DFT results

| compound | space group | case | method | (V − V_0)/V_0 [%] |
|---|---|---|---|---|
| Ta2Co3NiSi6 | R3m | at 3 GPa | r²SCAN | -1.528 |
| Pt2VS6 | P-3m1, trigonal | at 8 GPa | rev-vdW-DF2 | -11.32 |